Zr2Cu2Al (Cmmm) by r2SCAN → Zr 4d electron count per atom (filled states) 3.2, normalized first moment of the occupied Zr 4d projected density of states about E_F -1.96 eV, Cu 3d electron count per atom (filled states) 9.6, normalized first moment of the occupied Cu 3d projected density of states about E_F -3.53 eV, Al 3p electron count per atom (filled states) 2.5, normalized first moment of the occupied Al 3p projected density of states about E_F -2.52 eV
Ti2MnFe3 (P63/mmc) by r2SCAN → real permittivity ε′ at 633 nm -1.3, optical dielectric constant (imaginary part, 633 nm) 33
MoPd6Cu (P4/mmm) by r2SCAN → elastic shear modulus 78.4 GPa, E 208 GPa, Poisson's ratio (μ) 0.33, density 11.4 g/cm^3, hydrostatic bulk modulus 201 GPa, universal elastic anisotropy index 1.4
Cr2TaTe6 (C2/m) by r²SCAN+rVV10 → electric field gradient (EFG) V_zz at chromium nuclei 1.32 ×10²¹ V/m², EFG asymmetry (Cr) 0.94, absolute value of eQV_zz/h at the chromium nucleus 4.80 MHz, highest-frequency Cr NQR line 2.73 MHz, electric field gradient (EFG) V_zz at tantalum nuclei -17.0 ×10²¹ V/m², EFG asymmetry (Ta) 0.45